Computed values

According to r2SCAN+U, LiMg$_2$MnO$_4$ (C2/c, no. 15) has a largest atom-resolved magnetic moment of 3.47 μB, a J$_s$ of 0.64 T, a magnitude of the spin polarization at the Fermi level of 100 % and an energy of the lowest non-ferromagnetic order relative to the ferromagnetic state of 11.3 meV per magnetic atom.
At the HSE06 level, CaMg2CdS4 (Pmn21) shows a ΔH$_f$ of -1.49 eV atom⁻¹.
At the r2SCAN level, TiNb$_2$Ru$_3$As$_3$ (Imm2, no. 44) shows a net magnetic moment μ of 0.00 Bohr magnetons per atom.
According to r2SCAN, Li$_4$RhF$_7$ (F$\bar{4}$3m, no. 216) has a reaction energy for F$_2$ evolution of 4.87 eV per molecule and a first-step weight loss due to F$_2$ release of 21.6 %.
According to r2SCAN, YAu8 (P-31m) has a net magnetic moment μ of 0.00 Bohr magnetons per atom.
At the r2SCAN level, Li2Mg4Ni9P3 (P-3m1) shows a ΔH$_f$ of -0.48 eV atom⁻¹.
According to PBE, ReCo (Pmma) has a net magnetic moment μ of 0.00 Bohr magnetons per atom.
According to r2SCAN, NaCuV$_2$O$_6$ (I222, no. 23) has a largest atom-resolved magnetic moment of 0.39 μB, a J$_s$ of 0.00 T and a magnitude of the spin polarization at the Fermi level of 93 %.